{"formula": "(-111) facet of monoclinic HfO2 bearing 2.3 terminal and 2.3 bridging hydroxyl (OH) groups per square nanometer", "case": "reaction MoO2Cl2 → MoO2Cl* + Cl* at a full inhibitor layer of (dimethylamino)trimethylsilane (bound by SiMe3(NMe2) + H* → SiC3H9* + C2H7N; 3.1 per nm²), cell footprint 1.31 nm², gas pressure set to 10 Pa", "xc": "transition-state theory on rev-vdW-DF2//r2SCAN+rVV10", "remark": "not checked against measurements; from a constrained structure, not a true saddle; the top may be a constrained point on the way into the layer; the top of the way in, as none of the reaction's own was located; with estimated vibrations", "Arrhenius activation energy of the reaction from the adsorbed state (400 °C) [eV]": 0.86, "log10 of the rate constant of the reaction from the adsorbed state in s⁻¹ (400 °C)": 4.7, "log10 of the forward rate per site in s⁻¹, ignoring the reverse reaction (400 °C)": -6.5}
{"formula": "pristine Cu(111)", "case": "reaction [C6H12BO2]* + HfCl4 → Cl* + [C6H12BO2]HfCl3* at a full inhibitor layer of pinacolborane (bound by HBpin → BC6H12O2* + ½ H2; 2.7 per nm²), cell footprint 1.48 nm², gas pressure set to 10 Pa", "xc": "transition-state theory on rev-vdW-DF2//r2SCAN+rVV10", "remark": "not checked against measurements; from a constrained structure, not a true saddle; the top may be a constrained point on the way into the layer; with estimated vibrations", "Arrhenius activation energy of the reaction from the adsorbed state (250 °C) [eV]": 1.91, "log10 of the rate constant of the reaction from the adsorbed state in s⁻¹ (250 °C)": -5.3, "log10 of the reverse rate constant in s⁻¹ (250 °C)": 3.7, "log10 of the forward rate per site in s⁻¹, ignoring the reverse reaction (250 °C)": -15.9}